Computed values

ScPd6Ge2 (P-62m) was studied in r2SCAN meta-GGA, where its compression modulus equals 149 GPa.